Computed values

Q: What does GGA-PBEsol give for the band of the C-H stretch of CH2 bonded to C and N (the higher in wavenumber of 2 such; one mode per cell) at the reacting site after the step O-H* + Hf(NEtMe)4 → O-Hf(NEtMe)3* + HNEtMe on (OH + H)/Ge(100)-(2×1) with one pair on every dimer and all pairs oriented alike along the row (1.3 nm² cell) (remark: the product may have lower forms)?
A: The average length of the stretching bonds is 1.108 Å.